DFT results

unsupported 3-cation-layer Hf0.5Zr0.5O2 (011) slab cleaved from the antipolar Pbca phase, indexed on a 10.0 × 5.2 × 5.1 Å cell, Hf and Zr in alternate planes, bare
functional: r2SCAN+rVV10
remark: not checked against measurements; the film left that phase as it relaxed, and what it became depends on the search
mean interplanar spacing of cation planes 1 and 2 over both film surfaces, indexed from each surface inwards: 1.574 angstrom